Calculated properties

| Compound | Symmetry | System | Theory | Result |
|---|---|---|---|---|
| CaRh2Ge2 | I4/mmm | Na substituting for Ca, 1 in 5 | r2SCAN | lattice constant a 4.137 Å; c-axis length 10.41 Å; ⟨d<sub>NN</sub>⟩ (dopant site, 16-fold coordination) 3.268 Å; ΔV/V (per-atom volumes) -0.186 % |
| SnS | P4/m | Te-on-S substitution (Te<sub>S</sub>) (site 1 of 2), on 1 of 16 sublattice sites | rVV10 | lattice constant a 10.90 Å; c-axis length 3.966 Å; ⟨d<sub>NN</sub>⟩ (dopant site, 3-fold coordination) 3.061 Å; ΔV/V (per-atom volumes) 1.857 % |
| Ca2PtPdSn4 | Amm2 | Ag substituting for Pd, 1 in 4 | r2SCAN | lattice constant a 7.427 Å; b 4.458 Å; c-axis length 11.29 Å; ⟨d<sub>NN</sub>⟩ (dopant site, 9-fold coordination) 3.020 Å; ΔV/V (per-atom volumes) 0.921 % |
| ferroelectric LiNbO<sub>3</sub> | - | Si-on-Li substitution (Si<sub>Li</sub>), doped with 25% silicon | r2SCAN | lattice constant a 5.120 Å; c-axis length 13.94 Å; ⟨d<sub>NN</sub>⟩ (dopant site, 6-fold coordination) 1.804 Å; ΔV/V (per-atom volumes) -0.268 % |